DFT results

Crystal	Symmetry	System	Method	Remark	Result
tetragonal hafnium oxide	-	La_Hf	HSE	not checked against measurements	highest stable charge 1 e; lowest stable charge -2 e
the reaction HCOOH* → HCOO* + H* on Ru(0001) precovered with 1.3 dmpd per nm²	-	1.59 nm² cell, dmpd: 2,4-dimethylpentadienyl	RPBE//rev-vdW-DF2	not checked against measurements	reaction energy (each species adsorbed separately) -0.89 eV
a-InGaZnO4 terminated by OH at an areal density of 6.9 nm⁻²	-	band of the torsion of OH bonded to Ga (one mode per cell) at the reacting site before the step O-H* + SiMe3(NMe2) → O-SiMe3* + HNMe2, computational cell 1.2 nm² in area	GGA-PBEsol	not checked against measurements; one small patch, and a learned potential made the glass; rough, from few k-points	infrared intensity (per cell, summed over both in-plane directions) 88 km/mol
TiN/o-ZrO2/TiN stack in short circuit ((001)-oriented Pca2_1 film, Ti-terminated (111) electrodes)	-	8 cation planes thick, rock-salt TiN strained to fit the film, abrupt single-domain model, polarization counted from cubic fluorite, with 1/2 O added and 1/2 H added for each outermost cation at its top interface	PBEsol on r2SCAN+rVV10 geometries	not checked against measurements	energy difference between the polarities (polarized up minus down) -0.28 J/m²
H interstitial near the amorphous SiO2/monolayer MoS2 interface	-	monolayer MoS2, 0.4 Å from interface 2, O CN = 1 at q = +1, S CN = 1 at q = -1	HSE06+D3(BJ)	one site in one model; this method missed its lab check	effective correlation energy U (charge 0) -0.18 eV
Au at the coincidence-site-lattice (CSL) interface of Cu(111) and trigonal Ta2N(0001) with Ta termination	-	Γ = 1/0.72 atoms/nm², 13:9 interface supercell, twisted by 13.9°, Ta2N lattice strained -1.2% and -1.2%	r²SCAN	not checked against measurements; an idealized interface, with no sites tried inside the Ta2N	segregation energy from a substitutional site in bulk Cu (negative if bound) (most stable site) -0.15 eV
gaseous Cr(CO)4(CNMe)	-	name: tetracarbonyl(methyl isocyanide)chromium	r2SCAN-D4//ωB97X-D3(BJ)	the double hybrid and the other functionals disagree; this method's vertical and adiabatic electronic energies are in an impossible order, so at least one is poor	vertical ionization energy 7.54 eV
hexagonal lanthanum oxide	P-3m1, trigonal	H_i-Zr_La pair, charge +1, spin 1/2, about C1 symmetry, nucleus: La with 7 O at 2.35 to 2.73 Å, 3.44 Å from the atom with the most spin	HSE	hardly checked against measurements for such a metal; this charge is never the stable one; the isotropic part lacks core polarization	principal ¹³⁹La hyperfine value (smallest in size) 45.8 MHz; principal ¹³⁹La hyperfine value (middle in size) 46.5 MHz; principal ¹³⁹La hyperfine value (largest in size) 60.9 MHz
amorphous GeSe2 network	-	reaction Ge-Se + HBr → Ge-Br + H-Se of one molecule with one Ge-Se bond, bond with the minimum transition-state energy among those sampled	r2SCAN on r2SCAN+rVV10 geometries	barely checked against measurements; a learned potential made the glass; probably about 0.2 eV too low, to judge by coupled cluster on molecules	activation barrier (from the molecule's lowest state beside the bond) 0.62 eV
rutile tin dioxide	-	Sr_Sn	HSE	a charge may not be stable; the host's gap may be too narrow	transition level above valence band (+2/+1) 0.28 eV; transition level below conduction band (+2/+1) 2.58 eV; transition level above valence band (+1/0) 0.80 eV; transition level below conduction band (+1/0) 2.06 eV; transition level above valence band (0/-1) 0.83 eV; transition level below conduction band (0/-1) 2.03 eV
N adlayer on the mixed Si/Ti-terminated Ti5Si3(0001) surface	-	slab area 1.44 × 10⁻¹⁴ cm² per cell	rev-vdW-DF2	not checked against measurements	mean formation energy per adsorbate (2.1 per nm², against N2(g)) -4.36 eV; mean formation energy per adsorbate (4.2 per nm², against N2(g)) -3.05 eV
adsorbate-free β-Ga2O3(010)	-	surface O atom (bonded to 2 Ga, and to Zn of the adsorbate; 0.4 Å above the adsorbate-free surface's top heavy atom) beside reacted ZnEt2 (split into C2H5Zn (on Ga and O) and C2H5 (on Ga)), adsorbate coverage of 0.73 per nm²	HSE06 ΔSCF on r2SCAN+rVV10 geometries	its lab check passed, but had no case like this; the surface is metastable, as it has a lower form; other products may be lower	core-level O 1s binding energy (from the vacuum level of the adsorbate-free surface, calibrated to one measured line) 537.28 eV; core-level O 1s binding-energy shift (relative to the substrate's own line) 0.99 eV
aluminum-doped Hf0.75Zr0.25O2 in the polar Pca2_1 phase, Al on 6.25% of cation sites with compensating V_O on 1.56% of O sites	-	zero external stress, random alloy modelled by one Hf23Zr7Al2O63 SQS	r2SCAN+rVV10	not checked against measurements	lattice constant a 5.233 Å; lattice constant b 5.007 Å; lattice constant c 5.041 Å
non-crystalline In–Ga–Zn oxide with [In]:[Ga]:[Zn] = 3:2:1	-	H atom (neighbours Ga at 1.53 Å (which has 3 O), In at 2.32 Å (6 O); nearest O at 2.26 and 2.78 Å) at interstitial H (charge -1; as H on metal; nearest metals Ga at 1.5 Å, In at 2.3 Å, Ga at 3.4 Å, Ga at 3.7 Å and Zn at 3.8 Å)	LAK on r2SCAN geometries	such values missed their lab check, which had only other elements; a learned potential made the glass; usually not the lowest form at this charge; includes a lasting rearrangement of the glass	quadrupole coupling C_Q of ²H 0.091 MHz; field-gradient asymmetry η 0.11
TaN(001)–amorphous HfO2–TaN(001) junction with O added at an areal density of 4.8 nm⁻²	-	Ta atom (bonded to 4 N at 2.10 to 2.28 Å and 1 O at 2.16 Å; 2.3 Å from the defect's centre; in the electrode's outer plane) at an N vacancy (0.3 Å outside the electrode's outer plane) in a stack	r²SCAN	one small model of the interface; the stack has a lower, rebuilt form; includes a wider rearrangement of the stack; atoms move off their sites	Bader charge of Ta (ground state) 1.79 e
monoclinic zirconia	-	O_i-Nb_Zr pair, charge -1, atom: O with 1 Nb at 2.01 Å, 2 Zr at 2.18 to 2.25 Å and 5 O at 2.30 to 2.59 Å, part of the defect	r2SCAN ΔSCF	such values missed their lab check	core-level O 1s binding-energy shift (relative to the mean over O's sites in the perfect crystal) -0.84 eV; initial-state part of the O 1s shift (relative to the mean over O's sites in the perfect crystal) -0.50 eV; final-state (screening) part of the O 1s shift (relative to the mean over O's sites in the perfect crystal) -0.34 eV